Calculated properties

the reaction HCOOH* → HCOO* + H* on Mo(110) precovered with 7.1 CO per nm², 1.12 nm² cell
functional: harmonic transition-state theory on optB88-vdW//rev-vdW-DF2
remark: the same calculation in rev-vdW-DF2 missed its lab check on clean surfaces' barriers; the layer rearranges into a higher form than its reference, and a lower one may exist
log10 k_f(200 °C) in s⁻¹: 7.9
log10 k_f(300 °C) in s⁻¹: 8.8
log10 k_f(400 °C) in s⁻¹: 9.5
log10 of the reverse reaction rate per site in s⁻¹ at unit coverages and 300 °C: 0.1

the reaction CH3CH(CH3)OH* → CH3CH(CH2)OH* + H* on Ir(111) precovered with 2.9 PF3 per nm², 1.03 nm² cell
functional: harmonic transition-state theory on optB88-vdW//rev-vdW-DF2
remark: the same calculation in rev-vdW-DF2 missed its lab check on clean surfaces' barriers; may be too fast, as any rise to the separated fragments isn't counted
log10 k_f(200 °C) in s⁻¹: 4.2
log10 k_f(300 °C) in s⁻¹: 5.5
log10 k_f(400 °C) in s⁻¹: 6.4

the reaction Ru(CH3C(CH)CHC(CH2)CH3)* → Ru* + CH3C(CH)CHC(CH2)CH3* on Ru(10-15) precovered with 13.3 O per nm², 1.35 nm² cell
functional: harmonic transition-state theory on optB88-vdW//rev-vdW-DF2
remark: the same calculation in rev-vdW-DF2 missed its lab check on clean surfaces' barriers; the layer rearranges into a higher form than its reference, and a lower one may exist; the search may have missed a lower arrangement of the layer
log10 k_f(200 °C) in s⁻¹: -39.0
log10 k_f(300 °C) in s⁻¹: -29.9
log10 k_f(400 °C) in s⁻¹: -23.5
log10 of the reverse reaction rate per site in s⁻¹ at unit coverages and 300 °C: -23.0

reaction Rh(acac)(cod)* → Rh(cod)* + acac* on Rh(111) precovered with 5.1 O per nm², 1.57 nm² cell, acac: acetylacetonate, cod: 1,5-cyclooctadiene
functional: harmonic transition-state theory on r²SCAN+rVV10//rev-vdW-DF2
remark: the same calculation in rev-vdW-DF2 missed its lab check on clean surfaces' barriers; DFT didn't follow the whole path; the slab's lower magnetic state isn't used; may be too fast, as any rise to the separated fragments isn't counted
log10 k_f(200 °C) in s⁻¹: 10.6
log10 k_f(300 °C) in s⁻¹: 11.3
log10 k_f(400 °C) in s⁻¹: 11.8
log10 of the reactive sticking coefficient at 300 °C, neglecting site blocking by the layer: 0.0